Q: What does HSE06 ΔSCF on r2SCAN geometries give for an In atom (neighbours O at 2.08, 2.11, 2.16, 2.25 and 2.26 Å; nearest metal Ga at 3.14 Å) in amorphous ternary oxide containing indium and gallium in a mole ratio of 1 to 5 (non-defective cell, melt-quench realization 3) (remark: not checked against measurements; a learned potential made the glass)?
A: The EB(In 3d) − ⟨EB(In 3d, defect-free film)⟩ is 0.22 eV.

Task: estimate the r2SCAN ΔSCF result for an In atom (with a share of the trapped electrons; neighbours O at 2.09, 2.10, 2.12 and 2.22 Å; nearest metal In at 2.90 Å; 1.9 Å from the defect) at an O vacancy (charge 0; the missing O was bonded to 4 In; nearest metals In at 1.9 Å, In at 1.9 Å, In at 2.3 Å, In at 2.4 Å and In at 3.8 Å) in amorphous ternary oxide containing indium and zinc in a mole ratio of 5 to 1 (remark: not checked against measurements; a learned potential made the glass; it may ionize in a larger cell).
Answer: EB(In 3d) − ⟨EB(In 3d, defect-free film)⟩ -0.38 eV

Task: estimate the HSE06 ΔSCF on r2SCAN geometries result for an In atom (with a share of the trapped electrons; neighbours O at 2.10, 2.15 and 2.28 Å; H at 1.95 Å; nearest metal In at 2.89 Å; 1.83 Å from the defect) at an O vacancy with one H 3.3 Å away (charge -1; as H on metal; the missing O was bonded to 3 In and 1 Zn; the metals nearest to the vacant site are In at 1.8 Å, In at 1.9 Å, In at 2.0 Å, In at 3.4 Å and In at 3.5 Å) in amorphous In-Zn oxide (In:Zn = 2:1) (remark: not checked against measurements; a learned potential made the glass; metals trap two of the electrons, and in HSE06 such forms are almost never as stable as charge +1; without the cell's charged background, about 0.2 eV higher per unit of positive charge).
Answer: EB(In 3d) − ⟨EB(In 3d, defect-free film)⟩ 0.01 eV

Q: What does LAK ΔSCF on r2SCAN geometries give for an In atom (neighbours O at 2.07, 2.11, 2.27 and 2.38 Å; H at 1.78 Å; nearest metal Ga at 3.28 Å; 1.65 Å from the defect) at an O vacancy holding one H (charge -1; as H on metal; the missing O was bonded to 2 In and 1 Ga; nearest metals In at 1.6 Å, Ga at 2.4 Å, In at 2.4 Å, Ga at 2.8 Å and Zn at 3.1 Å) in In-Ga-Zn oxide (amorphous, 2:3:1 metal atomic ratio) (remark: not checked against measurements; a learned potential made the glass; metals trap two of the electrons, and in HSE06 such forms are almost never as stable as charge +1; without the cell's charged background, about 0.2 eV higher per unit of positive charge)?
A: The EB(In 3d) − ⟨EB(In 3d, defect-free film)⟩ is -0.23 eV.